crystal & space group & case & theory & remark & result \\
\hline
tetragonal SnAl$_4$SiS$_2$ & I$\bar{4}$, tetragonal & - & mBJ & - & m$_h$* (harmonic average over directions) 0.484 m_0 \\
orthorhombic InWO$_4$ & Cmmm, orthorhombic & [010] axis strained uniaxially by +2% & MACE-MPA-0 (machine-learned potential) & doubtful: it relaxed to a cell whose proportions differ from the given one's by over 8% & strain energy 3.225 meV per atom; stress along the uniaxial loading direction (positive for tension) 3.877 GPa \\
tetragonal RuCaSr$_2$O$_6$ & I4/m, tetragonal & -1.6% (001) biaxial strain & DFT (LDA) & - & computed bandgap 0.00 eV \\
Ga7N2P2As3 & Cm & - & DFT-PBEsol & doubtful: the gap is so narrow that the bands may be inverted & m$_h$* (harmonic average over directions) 0.090 m_0 \\
monoclinic Ta$_2$W$_6$Cr$_3$ & C2/m, monoclinic & - & PET-OMat-S (machine-learned potential) & without LO-TO splitting & highest-frequency Γ mode without LO–TO splitting 246 cm^-1 \\
LaTlInBiSe4 & P2/m & - & DFT (LDA) & doubtful: the gap is so narrow that the bands may be crossed or inverted & computed lowest direct band-gap energy E$_{dir}$ 0.991 eV \\
trigonal InHgTeI & P3m1, trigonal & -1.6% (0001) biaxial strain & HSE06+D3 & - & strain component in the direction normal to (0001) 1.366 % \\
MoWS$_3$Se & - & two-dimensional crystal, uniaxial strain ε$_{yy}$ = +1%, y in-plane and ⊥ shortest lattice vector & Stillinger-Weber (force field) & without LO-TO splitting & highest-frequency Γ mode without LO–TO splitting 490 cm^-1 \\